Calculated properties

Calculations on neutral V_Ni in lanthanum scandium nickel sulfide (LaScNiS3) in P2_1/m (24 atoms/cell) with DFT-r2SCAN (remark: doubtful) yield a cell spin magnetic moment of 0.360 μ_B and a max. atomic spin moment ms of 0.148 μ_B.
Calculations on Cd_Al in calcium aluminum tantalum oxide (CaAlTaO5) in C2/c (1 out of 4) with DFT-PBEsol yield a cell spin magnetic moment of 0.999 μ_B and a max. atomic spin moment ms of 0.201 μ_B.
With r²SCAN+D4, we obtain for a neutral O interstitial in Cu4In3AlO8 in C2/m (32-atom cell) a cell spin magnetic moment of 2 μ_B and a max. atomic spin moment ms of 0.412 μ_B.
Calculations on Zr_Nb in potassium niobate (KNbO3) in Amm2 (1 out of 8) with DFT-HSE06 (remark: doubtful) yield a cell spin magnetic moment of 1 μ_B.
Calculations on In substituting for Cd in Rb2CdZnF6 in Fm-3m (1 in 4) with DFT (LDA) (remark: doubtful) yield a cell spin magnetic moment of 0.381 μ_B and a max. atomic spin moment ms of 0.142 μ_B.
With DFT-r2SCAN, we obtain for Ge_Sb in RbSbF3Br in P-1 (1 out of 6) a cell spin magnetic moment of 1 μ_B.
With DFT (LDA), we obtain for Se_P in Ca3BPO3 in P6_3/mmc (1 out of 6) (remark: doubtful: the moment doesn't fit the electron count, so bands are partly filled on this k-mesh) a cell spin magnetic moment of 0.759 μ_B and a max. atomic spin moment ms of 0.027 μ_B.
Calculations on neutral Ti_Sc in lithium scandium titanium oxide (LiScTi2O6) in Pmc2_1 (40 atoms/cell) with WC yield a cell spin magnetic moment of 1 μ_B and a max. atomic spin moment ms of 0.584 μ_B.
With HISS, we obtain for Se_Te in UAsTe in P4/nmm (1 out of 8) (remark: doubtful: the cells may be in different spin or electronic states, so their differences needn't come from the stated change) a cell spin magnetic moment of 19.74 μ_B and a max. atomic spin moment ms of 2.652 μ_B.
With DFT-r2SCAN, we obtain for neutral V_Sr in strontium scandium ruthenium oxide (Sr2ScRuO6) in C2/m (30 atoms/cell) (remark: not the ground state; doubtful) a cell spin magnetic moment of 7 μ_B.
With DFT-r2SCAN, we obtain for neutral Cl_i in cesium tetrachloroferrate(III) (CsFeCl4) in Pnma (24 atoms/cell) a cell spin magnetic moment of 19 μ_B and a max. atomic spin moment ms of 3.890 μ_B.
Calculations on P_Se (site 2 of 3) in Na2GeSe3 in P2_1/c (1 out of 12) with r²SCAN+D3(BJ) yield a cell spin magnetic moment of 1 μ_B and a max. atomic spin moment ms of 0.419 μ_B.